First-principles data

Co2Sc7Te2 (Imm2), (011)-oriented surface by DFT (r2SCAN) -> r2SCAN energy change on adsorption of H2 without dissociation -0.10 eV
Nb4O5 (P42/nmc), (201)-oriented surface by DFT (r2SCAN) -> r2SCAN energy change on adsorption of H2 without dissociation -0.35 eV
In2La6O (Fm-3m), (110)-oriented surface by DFT (r2SCAN) -> r2SCAN energy change on adsorption of H2 without dissociation -0.11 eV
HoLiSe2 (R-3m), (10-14)-oriented surface by DFT (r2SCAN) -> r2SCAN energy change on adsorption of H2 without dissociation -0.15 eV
Sc6GeS4 (Cmcm), (130)-oriented surface by DFT (r2SCAN) -> r2SCAN energy change on adsorption of H2 without dissociation -0.21 eV
Zr5Sn3N (P63/mcm), (10-10) surface by DFT (r2SCAN) -> r2SCAN energy change on adsorption of H2 without dissociation -0.24 eV
Sc3AsTe2 (C2/m), (10-1) surface by DFT (r2SCAN) -> r2SCAN energy change on adsorption of H2 without dissociation -0.19 eV
cubic TiS2 (Fd-3m), (100) surface by DFT (r2SCAN) -> r2SCAN energy change on adsorption of H2 without dissociation -0.11 eV
Ga9Ni2Y3 (Immm), (001)-oriented surface by DFT (r2SCAN) -> r2SCAN energy change on adsorption of H2 without dissociation -0.21 eV
LaPd2O4 (I41/a), (211) surface by DFT (r2SCAN) -> r2SCAN energy change on adsorption of H2 without dissociation -0.72 eV
Li3Ga2 (R-3m), (0001) surface by DFT (r2SCAN) -> r2SCAN energy change on adsorption of H2 without dissociation -0.10 eV
MgZrB2O6 (R-3), (10-14)-oriented surface by DFT (r2SCAN) -> r2SCAN energy change on adsorption of H2 without dissociation -0.16 eV